[PBEsol] Ti4AlSiC2 (space group P-6m2): enthalpy of formation = -0.82 eV atom⁻¹
[r2SCAN] Tc5ZnGa3Si6 (space group P-1) (remark: without LO-TO splitting): ω_max(Γ) = 453 1/cm
[PBEsol] Sc3SnB (space group Pm-3m): total magnetic moment per atom = 0.00 μB/atom
[r²SCAN+rVV10] K2Na2Se3S3 (space group P1): volume = 25.0 Å³/atom
[r2SCAN] NaPbF3 (space group P63): shear modulus = 18.3 GPa, elastic modulus (E) = 44.9 GPa
[HSE06] NaOCN (space group R3m): high-frequency dielectric constant = 2.08, frequency of the lowest-lying optic mode at the zone centre = 112 1/cm, highest zone-centre vibrational frequency including the LO shift = 2380 1/cm
[r²SCAN+U] CrF2 (space group P21/c): maximum on-site magnetic moment = 3.12 μ_B, μ0M = 1.19 T, ferromagnetic stabilization energy relative to the lowest competing magnetic order = 2 meV per magnetic atom; vs observed: ordered moment 3.96 μB (distorted rutile, for Cr)
[r²SCAN+rVV10] Mn3SeS2 (space group I4/mmm): volume = 17.9 Å³/atom
[r²SCAN+U] K2LiVF6 (space group Fm-3m): enthalpy of formation = -3.23 eV atom⁻¹
[Boltzmann equation in PET-MAD, on a structure that the potential relaxed and DFT didn't] YSbO4 (space group P2/c), temperature: 300, grain: 20: ratio of coherences' conductivity κC to total lattice thermal conductivity at 300 K (Boltzmann equation, machine-learned force field) = 4 %, 4ph share of the total scattering rate of heat-carrying phonons at 300 K (phonon BTE with an ML potential) = 7 %, mean free path above which phonons carry half of the heat at 300 K (Boltzmann transport, machine-learned potential) = 17.5 nm, mean phonon thermal conductivity κph at 300 K and 20 nm grain size from the Boltzmann transport equation with a machine-learned interatomic potential = 3.63 W/mK
[r²SCAN+rVV10] Cs2LiBiBr6 (space group Fm-3m): computed Eg = 3.31 eV
[PBE] SrAuSb (space group P-6m2): lowest intraband plasma frequency over all polarization directions = 1.66 eV, ωp (maximum over directions) = 2.31 eV, Fermi velocity (RMS average) = 4.45 10⁵ m/s, resistivity scaling figure of merit ρ0 × λ = 56.5 10⁻¹⁶ Ω m², best-axis ρλ product = 53.6 10⁻¹⁶ Ω m², (ρλ)_max (worst axis) = 63.3 10⁻¹⁶ Ω m²